{"compound": "Fe₃InSnS₂", "space_group": "R3̄m, #166", "method": "r2SCAN meta-GGA", "Sn-site Vzz [×10²¹ V/m²]": 42.4, "(Vxx − Vyy)/Vzz at the Sn site": 0.00, "S-site Vzz [×10²¹ V/m²]": 0.06, "(Vxx − Vyy)/Vzz at the S site": 0.00, "absolute value of eQV_zz/h at the sulfur nucleus [MHz]": 0.105, "highest zero-field quadrupole resonance frequency of the S nuclei [MHz]": 0.052}